First-principles data

Crystal	Space group	Functional	Result
AlPtCe	Imm2	DFT-r2SCAN	mass density 9.50 g/cc; decomposition energy (negative if stable) 106 meV/atom; E$_{coh}$ per atom 5.42 eV per atom; density of states at the Fermi level 1.38 per eV per atom
Fe$_{5}$Mn$_{4}$	I4/mmm	DFT-r2SCAN	magnetization M 1.43 μB/atom